Relaxed structures from a DFT study of the aqueous cleavage of the Ge-Si bond of Ge(SiH3)(OH)2-SiH3 (a cluster model of SiGe) by water; 1 further explicit water

They can include metastable forms and fragments. Learned potentials proposed many of the starting structures.

The reactants' complex (1 Ge, 12 H, 4 O and 2 Si atoms, singlet), relaxed in B3LYP-D4 in a continuum of water:
19
pbc="F F F"
O -1.318 0.935 -0.342
Ge -0.322 -0.06 0.852
O 1.305 0.74 0.926
Si -1.222 0.184 3.067
Si -0.198 -2.189 -0.258
O 0.021 1.137 -2.726
O 2.43 0.494 -1.585
H -1.558 1.81 0.002
H 1.78 0.663 0.062
H -1.271 1.627 3.414
H -0.347 -0.538 4.024
H -2.588 -0.392 3.101
H 0.788 -3.045 0.447
H -1.534 -2.834 -0.222
H 0.224 -1.986 -1.666
H -0.529 1.078 -1.905
H -0.326 0.447 -3.311
H 3.062 1.198 -1.795
H 1.606 0.729 -2.082

The products' complex (1 Ge, 12 H, 4 O and 2 Si atoms, singlet), relaxed in B3LYP-D4 in a continuum of water:
19
pbc="F F F"
O 1.918 0.088 2.857
Ge 0.746 -0.217 1.519
O -0.469 -1.095 2.516
Si 1.649 -1.415 -0.355
Si -2.745 -0.038 -1.026
O 0.718 2.119 -1.435
O -0.028 1.35 1.106
H 2.741 0.493 2.54
H -1.229 -1.385 1.988
H 2.783 -0.632 -0.897
H 0.581 -1.569 -1.368
H 2.109 -2.736 0.134
H -3.212 1.16 -0.288
H -3.886 -0.639 -1.762
H -2.2 -1.032 -0.07
H 0.308 1.523 -2.082
H 1.672 2.021 -1.586
H -1.689 0.349 -1.993
H 0.233 1.654 0.203
